ordered Ba0.5Sr0.5C2 (space group P-1, No. 2) was studied in r²SCAN, where its mean interatomic distance between strontium and its 8 nearest neighbouring atoms equals 2.905 Å. BaSrSc4S4Se4 (space group C222) was studied in r²SCAN, where its mean interatomic distance between strontium and its 8 nearest neighbouring atoms equals 3.238 Å.